Calculated properties

SCAN+rVV10 predicts that an I-on-S substitution in AlPSSe3 in P1, No. 1 (site fraction 1/8) (remark: doubtful) has a calculated maximum gap around the Fermi energy of 0.856 eV. vdW-DF3-opt1 predicts that the neutral N vacancy in TaNbN2 in P-3m1, No. 164 (36-atom cell, μi = μi(pure element)) (remark: doubtful: it includes the strain energy of another functional's geometry) has an E_form of 4.1 eV. HSE gives a Pb-on-Na substitution in Na2ThAg2Se4 in C2/m, No. 12 (site fraction 1/8) a calculated maximum gap around the Fermi energy of 1.784 eV and a calculated electronic gap between occupied and empty levels of 0.000 eV. r2SCAN+D3(BJ) predicts that the CsCl-type cesium hydride(110) surface in Pm-3m, No. 221 (10.5 Å thick film) has a valence band maximum below the vacuum level of 3.0 eV.